Computed values

Calculations on the (112̄1) face of TaGe₂ (space group P6₂22) with DFT-PBEsol yield an electron work function of 4.39 eV.